Computed values

At the HSE06 ΔSCF on r2SCAN geometries level, an In atom (neighbours O at 2.13, 2.22, 2.30, 2.36, 2.36 and 2.54 Å; H at 1.95 Å; nearest metal Ga at 3.19 Å; 1.95 Å from the defect) at an O vacancy holding two H (charge 0; as two H on metals; the missing O was bonded to 1 In and 2 Ga; nearest metals Ga at 1.9 Å, Ga at 2.0 Å, In at 2.2 Å, In at 3.2 Å and Ga at 3.2 Å) in a-InGaO (In:Ga = 1:1) (remark: not checked against measurements; a learned potential made the glass) shows an In 3d core-level shift (CLS) from the mean In binding energy in the pristine film of 0.24 eV. At the r2SCAN ΔSCF level, an In atom (neighbours O at 2.08, 2.10, 2.12, 2.18 and 2.29 Å; nearest metal Ga at 3.12 Å) in non-crystalline InGaZnO4 (melt-quench model no. 1, without defects) (remark: not checked against measurements; a learned potential made the glass) shows an In 3d core-level shift (CLS) from the mean In binding energy in the pristine film of -0.22 eV. According to r2SCAN ΔSCF, an In atom (neighbours O at 2.07, 2.10, 2.15, 2.21 and 2.21 Å; nearest metal Zn at 3.04 Å) in amorphous indium gallium zinc oxide with an atomic ratio of In:Ga:Zn = 1:1:4 (melt-quench model no. 2, without defects) (remark: not checked against measurements; a learned potential made the glass) has an In 3d core-level shift (CLS) from the mean In binding energy in the pristine film of 0.10 eV. According to HSE06 ΔSCF, an In atom (bonded to 6 O at 2.09 to 2.48 Å; 3.6 Å into the amorphous InGaZn4O7 from the interface) in a stack of amorphous Al2O3 on amorphous InGaZn4O7 (remark: atoms' shifts narrowly missed their lab check; one small model of the interface) has an In 3d binding energy shift relative to the average inside the amorphous InGaZn4O7 of 0.05 eV. At the HSE06 ΔSCF level, an In atom (bonded to 4 O at 1.95 to 2.19 Å; 3.0 Å from the defect's centre; 0.4 Å into the amorphous SiO2 from the interface) at an O vacancy with added F (charge +1; 1.3 Å into the amorphous InGaZnO4 from the interface) in a stack of a-SiO2 on a-InGaZnO4 (remark: atoms' shifts narrowly missed their lab check; one small model of the interface; includes a wider rearrangement of the stack; includes this model's interface dipole) shows an indium 3d binding energy minus its average over the interior of the amorphous InGaZnO4 lacking the defect of 0.97 eV. According to LAK ΔSCF on r2SCAN geometries, an In atom (neighbours O at 2.11, 2.16, 2.16, 2.33 and 2.37 Å; H at 1.81 Å; nearest metal Zn at 3.00 Å; 1.81 Å from the defect) at interstitial H (charge -1; as H on metal; nearest metals In at 1.8 Å, In at 2.0 Å, In at 3.0 Å, Ga at 3.0 Å and Zn at 3.2 Å) in amorphous indium gallium zinc oxide with an atomic ratio of In:Ga:Zn = 2:1:2 (remark: not checked against measurements; a learned potential made the glass; usually not the lowest form at this charge; without the cell's charged background, about 0.2 eV higher per unit of positive charge) has an In 3d core-level shift (CLS) from the mean In binding energy in the pristine film of -0.16 eV. At the r2SCAN ΔSCF level, an In atom (with a share of the trapped electrons; neighbours O at 2.12, 2.16, 2.21, 2.35 and 2.63 Å; nearest metal In at 3.11 Å; 2.0 Å from the defect) at an O vacancy (charge 0; the missing O was bonded to 4 In; nearest metals In at 2.0 Å, In at 2.0 Å, In at 2.4 Å, In at 2.7 Å and In at 4.0 Å) in non-crystalline In2O3 (remark: not checked against measurements; a learned potential made the glass; it may ionize in a larger cell) shows an In 3d core-level shift (CLS) from the mean In binding energy in the pristine film of -0.36 eV. According to r2SCAN ΔSCF, an In atom (neighbours O at 2.04, 2.06 and 2.10 Å; H at 1.75 Å; nearest metal Zn at 2.97 Å; 1.75 Å from the defect) at interstitial H (charge -1; as H on metal; nearest metals In at 1.7 Å, In at 1.9 Å, In at 2.7 Å, In at 2.8 Å and In at 3.4 Å) in amorphous In-Zn oxide (In:Zn = 1:1) (remark: not checked against measurements; a learned potential made the glass; usually not the lowest form at this charge; without the cell's charged background, about 0.2 eV higher per unit of positive charge) has an In 3d core-level shift (CLS) from the mean In binding energy in the pristine film of 0.41 eV. At the HSE06 ΔSCF on r2SCAN geometries level, an In atom (neighbours O at 2.07, 2.08, 2.11, 2.12 and 2.25 Å; nearest metal Zn at 3.04 Å) in amorphous In-Ga-Zn oxide (In:Ga:Zn = 4:2:3) (defect-free, quenched sample 4) (remark: not checked against measurements; a learned potential made the glass) shows an In 3d core-level shift (CLS) from the mean In binding energy in the pristine film of 0.00 eV. According to LAK ΔSCF on r2SCAN geometries, an In atom (neighbours O at 2.06, 2.10, 2.12 and 2.15 Å; H at 1.88 Å; nearest metal Ga at 3.18 Å; 1.88 Å from the defect) at interstitial H (charge -1; as H on metal; nearest metals In at 1.9 Å, In at 1.9 Å, In at 2.8 Å, In at 3.0 Å and In at 3.3 Å) in a-InGaO (In:Ga = 2:1) (remark: not checked against measurements; a learned potential made the glass; usually not the lowest form at this charge; includes a lasting rearrangement of the glass; without the cell's charged background, about 0.2 eV higher per unit of positive charge) has an In 3d core-level shift (CLS) from the mean In binding energy in the pristine film of -0.20 eV. According to HSE06 ΔSCF on r2SCAN geometries, the In(Si)–Ge(Si) complex in diamond cubic silicon (charge -1, atom: In with 3 Si at 2.51 Å and 1 Ge at 2.55 Å, part of the defect) (remark: such values missed their lab check, which had only other elements; one k-point can split like atoms by about 0.3 eV) has a ΔE_B(In 3d) relative to In_Si (q = -1) of 0.02 eV. At the r2SCAN ΔSCF level, a metal with a share of the trapped electrons at an O vacancy holding one H (charge -1; with two electrons trapped on metals) in amorphous indium gallium zinc oxide with an atomic ratio of In:Ga:Zn = 2:1:3 (remark: not checked against measurements; a learned potential made the glass; without the cell's charged background, about 0.2 eV higher per unit of positive charge; some sites may ionize in a larger cell; some sites include a lasting rearrangement of the glass; most sites are probably less stable than at charge +1) shows a ΔE_B(In 3d) relative to the In average in the defect-free film (mean of 8 sites where the atom is In) of -0.20 eV, a minimum In 3d core-level binding-energy shift over 8 In sites (relative to the In mean in the defect-free film) of -0.43 eV and an E_b(In 3d, highest of 8 In sites) − E_b(In 3d, defect-free film mean) of 0.09 eV.